Calculated properties

initially bare tetragonal SrTiO3(001), TiO2-ended, after replacing 7.4 O per nm² by S, 1.21 nm² cell by rev-vdW-DF2//r2SCAN+rVV10 (remark: a rebuilt layer, which a real surface needn't reach) => shift of the vacuum level from the unmodified surface, relative to the potential deep in the slab 1.07 eV
clean (111) surface of Cu2O following HBr adsorption to a coverage of 7.3 molecules/nm², 1.24 nm² cell by r2SCAN+rVV10 (remark: a rebuilt layer, which a real surface needn't reach) => E_VBM − E_vac for the upper half of the slab -5.31 eV, local LUMO energy in the slab's upper half (vacuum level as zero) -3.95 eV
(10-10) surface of fluorinated wurtzite-type ZnO, 11.9 F atoms/nm², ligand transfer F* + Al(NMe2)3 → NMe2* + AlF(NMe2)2, which hands NMe2 to a top Zn atom (originally bonded to 4 F and 1 O), 1.34 nm² cell by r2SCAN+rVV10 (remark: not checked against measurements; the surface is metastable, as it has a lower form) => ΔE_rxn (separated reactants → separated products) -1.08 eV, ΔE_rxn (separated reactants → separated products, lowest-energy surface configuration found) -1.22 eV
amorphous In-Zn-O with In:Zn = 1:2, O atom (bonded to 2 In and 2 Zn; 3.49 Å from the defect) at interstitial H (charge -1; as H on metal; nearest metals Zn at 1.7 Å, Zn at 1.8 Å, In at 2.9 Å, Zn at 3.0 Å and Zn at 3.2 Å) by HSE06 on r2SCAN geometries (remark: such values missed their lab check; a learned potential made the glass; usually not the lowest form at this charge) => ¹⁷O quadrupole coupling constant (C_Q) -1.28 MHz
zinc-blende InP [F-43m], B on In's site next to interstitial H, charge +1, C3v symmetry, local vibrational mode: the 3rd highest of 10, a bend or wag of H across its bond to P, 2-fold degenerate by r²SCAN => fraction of the mode's kinetic energy localized on the defect's H atom 0.92, fraction of the mode's kinetic energy on a P atom 1.42 Å from the defect's H atom 0.06
pristine (-111) facet of m-ZrO2, N atom (bonded to 2 C and Zr, and to Zr of the surface; one of 2 alike) of intact adsorbed Zr(NEtMe)4, coverage 0.75 per nm² by HSE06 ΔSCF on r2SCAN+rVV10 geometries (remark: its lab check passed, but had no case like this) => BE(N 1s) relative to E_vac of the surface prior to adsorption (single-line experimental calibration) 402.57 eV
near-interfacial oxygen vacancy in the GeO2/Ge(111) system, 2.3 Å into the amorphous GeO2 from interface 1, at a site bonded to 2 Ge by HSE06 (remark: one site in one model; one charge is only metastable; this method missed its lab check; includes rebonding) => vertical transition level relative to the Ge valence band maximum, q = +2 → +1 -0.03 eV, Franck-Condon relaxation energy in charge state +1 after the vertical transition from +2 0.44 eV, configuration coordinate displacement ΔQ for the +2/+1 transition 5.5 amu^½ Å
GaN, calcium substituting for gallium (Ca(Ga)), charge +1, spin 1, about Cs symmetry, nucleus: Ga with 4 N at 1.93 to 1.95 Å, 3.4 Å from the atom with the most spin, mean of 2 alike by HSE06 (remark: the isotropic part lacks core polarization) => smallest-magnitude principal value of the ⁶⁹Ga hyperfine tensor -6.32 MHz, gallium-69 hyperfine parameter along the principal axis of second-strongest coupling -7.05 MHz, ⁶⁹Ga principal hyperfine coupling constant (largest in magnitude) -7.23 MHz